Task: estimate the r2SCAN+rVV10 result for polar orthorhombic (Pca21) HfO2 with Ba on 6.25% of the cation sites and W on 6.25% of the cation sites (stress-free, one quasi-random Hf28Ba2W2O64 cell).
Answer: mean static dielectric constant at fixed strain 25.8, static k value along the long a-axis at fixed strain 22.0, strain-clamped static dielectric constant εbb 29.3 and static dielectric constant along the polar c axis at fixed strain 26.1

Task: estimate the PBEsol result for charge-compensated Ga-doped tetragonal Hf0.75Zr0.25O2 (P42/nmc) with Ga on 12.5% of cation sites and vacancies on 3.12% of O sites (zero pressure, one Hf21Zr7Ga4O62 SQS) (remark: the same calculation in r2SCAN+rVV10 missed its lab check; the tetragonal cell is distorted, and is tetragonal only on average).
Answer: mean static dielectric constant at fixed strain 29.4, minimum principal value of the static relative permittivity tensor at fixed strain 25.6, middle principal static relative permittivity at fixed strain 29.9 and largest principal static dielectric constant at fixed strain 32.8